DFT results

1. V_O near the a-HfO<sub>2</sub>/a-InGa<sub>3</sub>Zn<sub>2</sub>O<sub>8</sub> interface, depth in a-HfO<sub>2</sub> = 1.0 Å, relative to interface 1: TASK (remark: one site in one model; one charge is only metastable; includes a wider rearrangement of the stack; a lower structure may be missing; the same calculation in HSE06 missed its lab check) transition level above valence band of amorphous InGa3Zn2O8 (+2/+1) 3.86 eV, transition level above valence band of amorphous InGa3Zn2O8 (+2/0) 3.67 eV
2. H_i point defect near the interface of a-Al<sub>2</sub>O<sub>3</sub> on a-InGa<sub>3</sub>Zn<sub>2</sub>O<sub>8</sub>, 0.1 Å inside a-InGa<sub>3</sub>Zn<sub>2</sub>O<sub>8</sub> from interface 2, coordinated by 1 O (q = +1) or by 1 Ga and 1 In (q = -1): r²SCAN (remark: one site in one model; one charge is only metastable; includes a wider rearrangement of the stack; the same calculation in HSE06 missed its lab check) transition level above valence band of amorphous InGa3Zn2O8 (+1/-1) 2.83 eV